DFT results

Compound  Space group  Case  Functional  Remark  Result
Al2O3 on arsenic-terminated (001) In0.5Ga0.5As  -  O atom (bonded to 3 Al at 1.76 to 1.87 Å; 3.2 Å from the defect's centre; 5.0 Å into the amorphous Al2O3 from the interface) at an O vacancy (charge 0; 2.8 Å into the amorphous Al2O3 from the interface) in a stack  r2SCAN ΔSCF on HSE06 geometries  atoms' shifts narrowly missed their lab check; one small model of the interface; the alloy is an ordered stand-in; not converged with the cell's size  change in the same atom's O 1s binding energy on introducing the defect -0.67 eV
film of Hf0.5Zr0.5O2 on SiO2-covered Si(001)  -  O atom (bonded to 1 Si at 1.63 Å and 1 Zr at 1.94 Å with an angle of 130°; 3.1 Å from the defect's centre; 2.2 Å into the amorphous SiO2 from the SiO2/Hf0.5Zr0.5O2 interface nearest the channel's lower face) at interstitial H (charge -1; 2.5 Å into the amorphous SiO2 from the SiO2/Hf0.5Zr0.5O2 interface nearest the channel's lower face) in a stack  r2SCAN ΔSCF on HSE06 geometries  atoms' shifts narrowly missed their lab check; one small model of the interface; atoms move off their sites; a final state kept from drawing electrons into an empty level  E_B(O 1s) − mean E_B(O 1s, interior of defect-free a-SiO2 on the upper channel face) -1.47 eV
o-phase Hf0.5Zr0.5O2 MIM stack (TiN(111) electrodes, O excess of 5.6 atoms nm⁻²)  -  O atom (bonded to 3 Ti at 2.20 to 2.27 Å and 2 Zr at 2.30 to 2.37 Å; 3.0 Å from the defect's centre; 1.4 Å outside the electrode's outer plane that the polarization points away from) at N on O's site (1.3 Å outside the electrode's outer plane that the polarization points away from) in a stack  r2SCAN ΔSCF  atoms' shifts narrowly missed their lab check; one small model of the interface; the oxide has a head-to-head domain wall; the shift's zero is unsure by a few tenths of an eV  ΔE_B(O 1s) relative to the mean defect-free o-Hf0.5Zr0.5O2 line at 3–5.5 Å from the metal -0.39 eV
amorphous In-Ga-Zn-O (In:Ga:Zn = 2:1:1)  -  O atom (neighbours Ga at 1.90 Å (which has 4 O), In at 2.11 Å (5 O), In at 2.21 Å (6 O), Zn at 2.25 Å (5 O); 3.72 Å from the defect) at an O vacancy (charge 0; the missing O was bonded to 2 In, 1 Ga and 1 Zn; nearest metals Ga at 2.2 Å, Zn at 2.2 Å, In at 2.3 Å, In at 2.6 Å and In at 3.0 Å)  LAK ΔSCF on r2SCAN geometries  not checked against measurements; a learned potential made the glass; includes a lasting rearrangement of the glass  ΔBE(O 1s) relative to the O mean in the defect-free film 0.68 eV
a-SiO2-coated a-InGaZnO4 (model structure 2)  -  O atom (bonded to 2 Ga at 1.91 Å and 1 Sn at 2.02 Å; bonded to the added Sn; 4.0 Å into the amorphous InGaZnO4 from the interface) at Sn on Ga's site with added F (charge 0; 5.0 Å into the amorphous InGaZnO4 from the interface) in a stack  PBEsol ΔSCF on HSE06 geometries  atoms' shifts narrowly missed their lab check; one small model of the interface  O 1s CLS vs. mean BE inside defect-free a-InGaZnO4 0.52 eV; initial-state component of the O 1s binding-energy shift, referenced to the average peak position inside the pristine a-InGaZnO4 0.35 eV; final-state relaxation component of the oxygen 1s photoemission shift from the average line inside the amorphous InGaZnO4 before the defect is introduced 0.17 eV
non-crystalline In-Ga oxide of metal composition In:Ga = 1:5  -  O atom (of a hydroxyl; neighbours Ga at 1.92 Å (which has 4 O), In at 2.24 Å (5 O); H at 0.996 Å; 1.0 Å from the defect) at interstitial H (charge -1; as a hydroxyl; nearest metals Ga at 2.6 Å, In at 2.7 Å, Ga at 2.8 Å, Ga at 2.9 Å and Ga at 3.2 Å)  LAK ΔSCF on r2SCAN geometries  a learned potential made the glass; metals trap two of the electrons, and in HSE06 such forms are almost never as stable as charge +1; includes a lasting rearrangement of the glass; without the cell's charged background, about 0.2 eV higher per unit of positive charge  ΔBE(O 1s) relative to the O mean in the defect-free film 1.08 eV
atomistic model 2 of SiO2 on the (001) surface of silicon  -  O atom (bonded to 2 Si at 1.62 to 1.64 Å with an angle of 133°; 2.6 Å from the defect's centre; 1.5 Å into the amorphous SiO2 from the interface) at interstitial H (charge 0; spin moment 1 μB; 0.1 Å into the Si from the interface) in a stack  PBEsol ΔSCF on HSE06 geometries  atoms' shifts narrowly missed their lab check; one small model of the interface; the mean of any spin-split line  change in the same atom's O 1s binding energy on introducing the defect 0.15 eV
non-crystalline In-Ga oxide of metal composition In:Ga = 1:2  -  O atom (neighbours Ga at 1.82 Å (which has 4 O), In at 2.06 Å (5 O), In at 2.12 Å (6 O)), defect-free, quenched sample 6  HSE06 ΔSCF on r2SCAN geometries  not checked against measurements; a learned potential made the glass  ΔBE(O 1s) relative to the O mean in the defect-free film -0.19 eV
bilayer of a-Al2O3 on top of a-In3GaZn2O8  -  O atom (bonded to 1 H at 0.98 Å, 1 Zn at 2.00 Å and 2 In at 2.11 to 2.50 Å; bonded to the added H; 6.6 Å into the amorphous In3GaZn2O8 from the other interface) at W on In's site with added H (charge +4; 7.1 Å into the amorphous In3GaZn2O8 from the interface) in a stack  r2SCAN ΔSCF on HSE06 geometries  atoms' shifts narrowly missed their lab check; one small model of the interface; includes a wider rearrangement of the stack  change in the same atom's O 1s binding energy on introducing the defect 2.97 eV
ordered Hf0.5Zr0.5O2  Pc  Hf-site Al paired with Hf-site La (Al_{Hf}–La_{Hf}), polar orthorhombic phase, Hf and Zr in alternate (001) planes, charge -2, atom: O with 2 Zr at 2.02 to 2.19 Å and 1 Hf at 2.05 Å, 2.9 Å from the defect  HSE06 ΔSCF on r2SCAN geometries  such values missed their lab check  O 1s XPS chemical shift vs. the equivalent site in the defect-free crystal -1.12 eV; O 1s core-level shift with respect to the site-averaged pristine bulk value -0.87 eV
amorphous In-Ga-Zn oxide (In:Ga:Zn = 2:3:1)  -  O atom (of a hydroxyl; neighbours Ga at 1.96 Å (which has 5 O), Ga at 2.09 Å (5 O), In at 2.19 Å (6 O); H at 0.989 Å; 0.99 Å from the defect) at interstitial H (charge +1; as a hydroxyl; nearest metals Ga at 2.6 Å, Ga at 2.6 Å, In at 2.7 Å, Zn at 2.8 Å and Ga at 2.8 Å)  r2SCAN ΔSCF  a learned potential made the glass; includes a lasting rearrangement of the glass; without the cell's charged background, about 0.2 eV higher per unit of positive charge  ΔBE(O 1s) relative to the O mean in the defect-free film 1.25 eV
amorphous In-Ga-Zn oxide (In:Ga:Zn = 3:2:1)  -  O atom (neighbours Ga at 1.91 Å (which has 5 O), In at 2.12 Å (6 O), In at 2.22 Å (6 O), In at 2.45 Å (6 O)), defect-free, quenched sample 7  LAK ΔSCF on r2SCAN geometries  not checked against measurements; a learned potential made the glass  ΔBE(O 1s) relative to the O mean in the defect-free film -0.18 eV
h-BN  P63/mmc  N on B's site next to O on N's site, at the measured lattice, charge +1, atom: O with 2 B at 1.38 Å, part of the defect  HSE06 ΔSCF on r2SCAN geometries  such values missed their lab check  O 1s core-level binding energy shift relative to substitutional O on the N site in charge state +1 -3.28 eV
bixbyite-phase In2O3(111) after hydroxylation, with 3.4 OH/nm² in bridging positions  -  O atom (bonded to H and C, and to In of the surface; donating an H bond to O) of intact adsorbed HCOOH, coverage 0.56 per nm²  HSE06 ΔSCF on r2SCAN+rVV10 geometries  not checked against measurements; at best metastable, as a reacted form is lower  BE(O 1s) − BE(O 1s of O bonded to H and C in gaseous HCOOH) -4.30 eV
Cl/Si(100)-(2×1) (1 ML, one Cl per dimer atom)  -  O atom (bonded to 2 Si of the surface) of reacted SOCl2 (split into Cl2S (with no bond to the surface) and O (on Si)), coverage 0.85 per nm²  PBEsol ΔSCF on r2SCAN+rVV10 geometries  not checked against measurements; other products may be lower  ΔBE(O 1s) vs. O bonded to S in SOCl2(g) -2.22 eV
amorphous In-Ga-Zn-O (In:Ga:Zn = 5:1:6)  -  O atom (neighbours Zn at 1.91 Å (which has 3 O), Ga at 2.00 Å (5 O), In at 2.20 Å (7 O), In at 2.55 Å (5 O); 2.71 Å from the defect) at an O vacancy with one H 2.5 Å away (charge -1; as H on metal; the missing O was bonded to 3 In; the metals nearest to the vacant site are In at 1.9 Å, In at 2.2 Å, In at 2.4 Å, In at 2.5 Å and Ga at 3.6 Å)  HSE06 ΔSCF on r2SCAN geometries  not checked against measurements; a learned potential made the glass; it may ionize in a larger cell; metals trap two of the electrons, and in HSE06 such forms are almost never as stable as charge +1; includes a lasting rearrangement of the glass; without the cell's charged background, about 0.2 eV higher per unit of positive charge  ΔBE(O 1s) relative to the O mean in the defect-free film 0.09 eV